When Lu2TlCsSe4 (#10) is calculated with HSEsol, the calculated least direct gap is 2.57 eV, the density is 7.23 g/cm³ and the energy above competing phases is 11 meV/atom.

We ran r²SCAN+U on Ni3BaO6 (#12) and found that its net moment is 0.00 μB per atom.

When LiOH·H2O (#36) is calculated with r²SCAN+D4, the energy of formation is -1.31 eV per atom. In the lab, LiOH(H2O) (C2/m) shows a formation enthalpy of -788.01 kJ/mol (298.15 K).

We ran a learned potential, harmonic, on a structure that the potential relaxed and DFT didn't on Cs2AgAlC6 (Imm2) and found that its lowest optical phonon at Γ (negative if imaginary) by a learned potential is 39 cm⁻¹, its highest phonon at Γ without the LO shift by a learned potential is 2020 cm⁻¹, its lowest phonon among the waves that double the cell (negative if imaginary) by a learned potential is 10 cm⁻¹, its most imaginary phonon (negative, or 0 if there is none) by a learned potential is 0 cm⁻¹, its top of the phonon spectrum by a learned potential is 2022 cm⁻¹ and its mean phonon frequency by a learned potential is 423 cm⁻¹.

We ran r²SCANh on Cd2Mg3O5 (#12) and found that its net moment is 0.00 μB per atom.

When Sc2Se2S (#12) is calculated with DFT-HSE06, the volume is 23.6 Å³ per atom.

We ran DFT-r2SCAN on HgNa3 (#194) and found that its energy of formation is -0.14 eV per atom. In experiments on HgNa3 (phase not stated), the formation enthalpy is -46.9 kJ/mol.

We ran DFT-r2SCAN on NbTaCr2O8 (#3) and found that its volume is 10.7 Å³ per atom.